First-principles data

dried amorphous SiO2, with strained, exposed Si and 1.4 free OH per nm², C atom (in C7H6O; bonded to H and 2 C; one of 5 alike) of reacted benzaldehyde (inserted into a surface Si-O bond), coverage 0.69 per nm² by PBEsol ΔSCF on r2SCAN+rVV10 geometries (remark: not checked against measurements; one small patch, and a learned potential made the glass; the surface is metastable, as it has a lower form; other products may be lower) → core-level C 1s binding-energy shift (relative to C bonded to H and 2 C in gaseous benzaldehyde, a mean over 5 such atoms) -1.00 eV